| crystal | symmetry | system | method | remark | result |
|---|---|---|---|---|---|
| Ti₃AgS₆ | R3̄ | (112̄0) surface plane, 11.7 Å thick film | DFT-PBEsol | - | DOS near E_F (about ±0.2 eV) 0.343 states/eV per atom |
| TiAl₂ | Pmmn | (010) surface plane, 5.6 Å thick film | DFT (LDA) | - | DOS near E_F (about ±0.2 eV) 0.974 states/eV per atom |
| Hf₂ZnIn | - | slab model of the (110) surface, ≈8 Å thick, In → Mg substitution at the outermost In sites | hybrid DFT (HSE06) | - | DOS near E_F (about ±0.2 eV) 0.671 states/eV per atom |
| Ta2CN | Cmc21 | - | vdW-DF3-opt2 | - | DOS near E_F (about ±0.2 eV) 0.518 states/eV per atom |
| Au₂Cu₃InSn₆ | P3̄m1 | (101̄0) surface plane, 3.7 Å thick film | WC | doubtful | DOS near E_F (about ±0.2 eV) 0.430 states/eV per atom |
| CrIr | Cmmm | - | DFT-PBEsol | - | DOS near E_F (about ±0.2 eV) 0.997 states/eV per atom; Fermi velocity averaged over the Fermi surface 2.845 10⁵ m/s |
| BaAu₂InSn | I4̄m2 | - | TM | - | DOS near E_F (about ±0.2 eV) 0.481 states/eV per atom |
| Ta3W2Mo | P2/m | (100) surface, 8.4 Å film | r²SCAN+SOC | - | DOS near E_F (about ±0.2 eV) 0.884 states/eV per atom |
| ordered In₀.₂₅Ga₀.₇₅ | - | slab model of the (100) surface, approximately 8 Å in thickness, {110}-oriented in the parent tetragonal frame, tin in place of the outermost gallium | DFT-PBEsol | - | DOS near E_F (about ±0.2 eV) 0.475 states/eV per atom |
| Y5RhPd4 | P4/mmm | (101) surface, 10.1 Å film | hybrid DFT (HSE06) | - | DOS near E_F (about ±0.2 eV) 0.425 states/eV per atom |
| NiAs-type CoS | P63/mmc | (10-10) surface, 11.4 Å film | DFT (r2SCAN) | - | DOS near E_F (about ±0.2 eV) 0.705 states/eV per atom |
| Au2Ag | I4/mmm | (001) surface, 12.3 Å film | optB86b-vdW | doubtful: the k-mesh, or the interpolation on it, may be too coarse | DOS near E_F (about ±0.2 eV) 0.303 states/eV per atom |
| NiCu3 | P-6m2 | (11-20) surface, 3.7 Å film | PBEsol+SOC | - | DOS near E_F (about ±0.2 eV) 0.668 states/eV per atom; maximum site-projected spin moment 0.604 μB; maximum absolute m_orb over all atomic sites 0.083 μB |
| La₂CoPtGe₄ | Amm2 | - | hybrid DFT (HSE06) | - | DOS near E_F (about ±0.2 eV) 0.358 states/eV per atom |
| Mg₃Au₂Zn₄ | C2/m | (010) surface plane, 4.3 Å thick film | DFT (r2SCAN) | - | DOS near E_F (about ±0.2 eV) 0.451 states/eV per atom |
| Nb₂Co₂In | P4/mbm | (100) surface plane, 10.5 Å thick film | MS0 | - | DOS near E_F (about ±0.2 eV) 0.835 states/eV per atom |
| Y₃Ag₂Si₄ | C2/m | - | DFT (LDA) | - | DOS near E_F (about ±0.2 eV) 0.342 states/eV per atom |
| HfTiNbSi₆ | Imm2 | - | DFT (LDA) | - | DOS near E_F (about ±0.2 eV) 0.611 states/eV per atom |
| Ca₄YSe₅ | I4/mmm | (110) surface plane, 11.6 Å thick film | rev-vdW-DF2 | - | DOS near E_F (about ±0.2 eV) 0.171 states/eV per atom |
| CrCu8 | I4/mmm | (100) surface, 7.6 Å film | DFT (r2SCAN) | doubtful | DOS near E_F (about ±0.2 eV) 0.417 states/eV per atom; spin polarisation in the vicinity of the Fermi level 0.61 % |
| Y₅Sc₄In₄ | I4/m | (101) surface plane, 8.8 Å thick film | DFT (LDA) | - | DOS near E_F (about ±0.2 eV) 1.609 states/eV per atom |
| ordered Ta₀.₅Nb₀.₅Mo | P4/mmm | (110) surface plane, 9.0 Å thick film | hybrid DFT (HSE06) | - | DOS near E_F (about ±0.2 eV) 0.713 states/eV per atom |
| Heusler HfPd₂Sn | Fm3̄m | (110) surface plane, 11.5 Å thick film | OFR2 | - | DOS near E_F (about ±0.2 eV) 0.610 states/eV per atom |
| Nb4Mo | I4/m | - | HSE12 | - | DOS near E_F (about ±0.2 eV) 0.903 states/eV per atom |
| Sc2ZrN2 | R-3m | (11-20) surface, 11.2 Å film | BEEF-vdW | - | DOS near E_F (about ±0.2 eV) 0.666 states/eV per atom |
| Ca5Mg4Al | P4/mmm | (110) surface, 8.2 Å film | DFT (LDA) | - | DOS near E_F (about ±0.2 eV) 0.872 states/eV per atom |
| Hf₅RuRh₄ | - | slab model of the (110) surface, ≈9 Å thick, Rh → Ni substitution at the outermost Rh sites | DFT-PBEsol | - | DOS near E_F (about ±0.2 eV) 0.888 states/eV per atom |
| V₃Ru₂Fe₂ | R3̄m | (0001) surface plane, 5.9 Å thick film | DFT (r2SCAN) | doubtful | DOS near E_F (about ±0.2 eV) 0.870 states/eV per atom; spin polarisation in the vicinity of the Fermi level -32.88 %; maximum site-projected spin moment 2.918 μB |
| BaCu₂Si | Pmmn | (100) surface plane, 12.5 Å thick film | DFT (r2SCAN) | doubtful | DOS near E_F (about ±0.2 eV) 0.303 states/eV per atom |
| ScPt₂In | - | slab model of the (110) surface, thickness t ≈ 7 Å | DFT (r2SCAN) | - | DOS near E_F (about ±0.2 eV) 0.349 states/eV per atom |
| NiAl₅ | P3̄m1 | - | DFT (LDA) | - | DOS near E_F (about ±0.2 eV) 0.405 states/eV per atom |
| La₃RhSe₂ | - | slab model of the (001) surface, ~9 Å thick, indexed on the ordered crystal's axes | hybrid DFT (HSE06) | - | DOS near E_F (about ±0.2 eV) 0.442 states/eV per atom |